Compound & Case & Theory & Initial-state Bader charge of Rh (no core hole) [e] & Bader charge on core-ionised Rh, counting the hole's positive charge [e] \\
\hline
bare Rh(111) & surface Rh atom (bonded to 9 Rh, and to Br of the adsorbate; level with the adsorbate-free surface's top heavy atom; one of 3 alike) beside adsorbed atomic Br, coverage 1.01 per nm² & r2SCAN on r2SCAN+rVV10 geometries & 0.03 & -0.09 \\